DFT results

amorphous gallium zinc oxide with an atomic Ga:Zn ratio of 5:1, 12 Zn atoms, defect-free, melt-quenched sample 5 by DFT (r2SCAN) (remark: not checked against measurements; a learned potential made the glass) => standard deviation over atoms of the initial-state Zn 1s shift 0.23 eV, lowest initial-state Zn 1s binding-energy shift (relative to their mean) -0.39 eV, highest initial-state Zn 1s binding-energy shift (relative to their mean) 0.34 eV